Relaxed structures from a DFT study of the reaction Si3H8* → SiH3SiHSiH3* + H* on Si-terminated PtSi(011) (axes b < a < c) precovered with 6.3 Cl per nm²

They can include metastable forms and reference structures, such as a clean host or a free molecule. Learned potentials proposed many of the starting structures, and made any amorphous part.

A slab (Cl10Pt48Si48), relaxed in rev-vdW-DF2 with the first 48 atoms held:
106
Lattice="13.2958 0 0 -5.9615 11.8844 0 0 0 27.5" pbc="T T F"
Si 6.135 1.099 6
Si 12.101 1.52 6
Si 1.321 4.07 6
Si 7.286 4.491 6
Si -3.494 7.041 6
Si 2.472 7.462 6
Si 4.988 10.012 6
Si -2.342 10.433 6
Pt 3.877 0.831 6.859
Pt 8.06 2.352 6.859
Pt -0.938 3.802 6.859
Pt 3.245 5.323 6.859
Pt 7.544 6.773 6.859
Pt -1.569 8.294 6.859
Pt 2.729 9.744 6.859
Pt 6.912 11.265 6.859
Pt 10.164 0.376 7.21
Pt 1.167 1.826 7.21
Pt 5.35 3.347 7.21
Pt 9.648 4.797 7.21
Pt 0.535 6.318 7.21
Pt 4.834 7.768 7.21
Pt -4.279 9.289 7.21
Pt 0.019 10.739 7.21
Si 7.906 0.108 8.069
Si 10.422 2.658 8.069
Si 3.091 3.079 8.069
Si 5.607 5.629 8.069
Si -1.723 6.051 8.069
Si 0.793 8.601 8.069
Si 6.758 9.022 8.069
Si -4.021 11.572 8.069
Si 4.608 0.151 9.099
Si 7.124 2.701 9.099
Si -0.206 3.122 9.099
Si 2.31 5.672 9.099
Si 8.275 6.093 9.099
Si -2.505 8.643 9.099
Si 3.461 9.065 9.099
Si 5.977 11.615 9.099
Pt 0.567 0.984 9.958
Pt 4.866 2.433 9.958
Pt 9.049 3.955 9.958
Pt 0.051 5.405 9.958
Pt 4.234 6.926 9.958
Pt 8.533 8.376 9.958
Pt -0.58 9.897 9.958
Pt 3.719 11.347 9.958
Pt 6.95 0.471 10.263
Pt 11.162 1.956 10.301
Pt 2.129 3.44 10.299
Pt 6.366 4.924 10.264
Pt -2.689 6.411 10.27
Pt 1.557 7.917 10.285
Pt 5.808 9.385 10.279
Pt -3.277 10.884 10.264
Si 2.846 1.292 11.104
Si 8.924 1.637 11.103
Si -1.963 4.271 11.083
Si 4.122 4.627 11.089
Si 6.529 7.233 11.082
Si -0.69 7.592 11.077
Si 1.738 10.216 11.134
Si 7.774 10.587 11.121
Si -0.464 1.221 12.227
Si -1.646 10.091 12.235
Si 4.407 10.532 12.235
Si 5.532 1.632 12.262
Si 8.021 4.189 12.299
Si 0.723 4.611 12.282
Si 3.22 7.186 12.294
Si 9.199 7.505 12.278
Pt -3.98 9.788 12.893
Pt 0.317 11.233 12.895
Pt 5.672 3.948 13.041
Pt 10.5 0.911 13.125
Pt 1.506 2.387 13.12
Pt 10.036 5.338 13.059
Pt 0.897 6.924 13.075
Pt 5.22 8.354 13.057
Pt 3.593 0.467 13.164
Pt 7.852 1.934 13.162
Pt -1.225 3.398 13.163
Pt 3.01 4.892 13.177
Pt 7.229 6.362 13.174
Pt -1.787 7.812 13.164
Pt 2.473 9.389 13.278
Pt 6.724 10.883 13.271
Si 3.779 2.739 14.106
Si 9.81 3.103 14.118
Si -0.996 5.689 14.113
Si 4.964 6.118 14.112
Si 7.472 8.694 14.103
Si 0.178 9.09 14.096
Si 0.876 0.505 14.498
Si 3.167 11.367 14.518
Cl 7.541 0.575 15.527
Cl -3.416 11.459 15.535
Cl 4.198 2.57 16.123
Cl 9.509 3.37 16.142
Cl -0.613 5.414 16.121
Cl 4.563 6.345 16.123
Cl 7.881 8.391 16.106
Cl -0.325 9.331 16.09
Cl -0.177 1.208 16.15
Cl 4.207 10.684 16.184
